Simulation summary

formula; space group; system; method; remark; result
triclinic Ti2WMoC3; P1, triclinic; molybdenum-site tantalum, on 1 of 4 sublattice sites; hybrid DFT (HSE06); -; DOS within ~0.4 eV of EF 0.280 states/eV per atom
half-Heusler ZrPdGe; F-43m; Sc substituting for Zr, 1 in 8; DFT (LDA); doubtful: it includes the strain energy of another functional's geometry; energy of substitution 0.1 eV